First-principles data

Compound, Space group, Case, Theory, Remark, Enthalpy relative to the NiAs-type phase [meV/atom]
Mn1 S1, P6_3mc, under an applied pressure of 2 GPa, DFT-LDA, doubtful: it includes the strain energy of another functional's geometry, 111.2
Ge1 Pb1, F-43m, under an applied pressure of 4.5 GPa, DFT (r2SCAN), doubtful, 38.50
γ-MoC, P-6m2, under an applied pressure of 10 GPa, PET-MAD-S 1.6 (machine-learned potential), -, -224.5